DFT results

r²SCAN on HSE06 geometries run on o-HfO2 in Pca21, pair made of a titanium-for-hafnium substitution and an oxygen vacancy defect, charge -2, spin 1, on the O site with 4 Hf at a mean 2.18 Å, about C1 symmetry, nucleus: Hf with 6 O at 2.06 to 2.22 Å, 3.21 Å from the atom with the most spin (remark: hardly checked against measurements for such a metal; the electron may be partly the host's own; the isotropic part lacks core polarization) finished: isotropic ¹⁷⁷Hf hyperfine coupling a = -7.73 MHz, axial ¹⁷⁷Hf hyperfine coupling b (A∥ = a + 2b) = 0.53 MHz